ScNaSSe (space group R3m); r2SCAN meta-GGA; formation energy from the elements -1.8 eV per atom
KCdIrH6 (space group F-43m); DFT (PBEsol) (remark: doubtful); average electron effective mass 0.97 m_0
TaNiGa (space group I4mm); MACE-MPA-0 (machine-learned potential); formation energy from the elements -0.3 eV per atom
Ba2SH2 (space group I4/mmm); optB88-vdW; largest normal-mode wavenumber at the simulation cell's Brillouin-zone center 943.0 cm^-1
MgPb2S3 (space group Immm); optPBE-vdW (remark: doubtful); hole effective mass (harmonic mean over directions) 0.286 m_0
FeNi2MgN (space group P4/mmm); r2SCAN meta-GGA (remark: without LO-TO splitting); highest phonon wavenumber at q = 0 (without LO–TO splitting) 670 cm^-1
Si4C3Ge (space group I-42m); MS2; theoretical lowest direct bandgap 0.391 eV
BaLaPd2Sb2 (space group P-3m1); HSE06 hybrid DFT; D(E) averaged from about 0.2 eV below to about 0.2 eV above EF 0.252 states/eV per atom